Simulation summary

Crystal; System; Theory; Remark; Result
(-112) twin domain boundary in β-Ga2O3; -; r2SCAN meta-GGA; -; "minimum Ga-Ga distance 2.68 Å; shortest Ga-O distance 1.77 Å; minimum O-O distance 2.53 Å"
single Na atom on suspended single-layer GaSe with one V_Se in the top face; -; r2SCAN+rVV10; not checked against measurements; "crossing barrier from the upper face to the lower face, with the landed adatom as initial state 2.95 eV; through-sheet diffusion barrier from below, starting at the landing site 3.01 eV"
regular Al–O bond near the interface between amorphous Al2O3 and amorphous ZrO2 on top of it; 1.0 Å into the amorphous Al2O3 from interface 1, total charge 0, reaction: among the atoms of Al-O + HF, a step that breaks Zr-F, Zr-F, O-Al, O-H and Al-O and forms O-H, Al-F and Al-F; HISS + transition-state theory with a kT/h prefactor; "one path at one site in one model; a more direct path may be much lower; an end point may not be fully relaxed; not checked against measurements"; "log10 of the ZPE-corrected forward rate constant in s⁻¹ at 125 °C -4.3; log10 of the ZPE-corrected forward rate constant in s⁻¹ at 400 °C 3.0; base-10 logarithm of the reverse rate constant (s⁻¹) including zero-point energy at 125 °C -7.6; base-10 logarithm of the reverse rate constant (s⁻¹) including zero-point energy at 400 °C 1.0"
non-crystalline InGaZnO4; "Ga atom (bonded to 5 O; 3.67 Å from the defect) at an O vacancy holding one H (charge -1; as H on metal; the missing O was bonded to 3 In and 1 Zn; nearest metals In at 2.1 Å, Zn at 2.3 Å, In at 2.5 Å, In at 2.8 Å and Ga at 3.0 Å)"; LAK on r2SCAN geometries; "such values missed their lab check; a learned potential made the glass; it may ionize in a larger cell; metals trap two of the electrons, and in HSE06 such forms are almost never as stable as charge +1; includes a lasting rearrangement of the glass"; ⁷¹Ga quadrupole coupling C_Q (eQV_zz/h) -24.6 MHz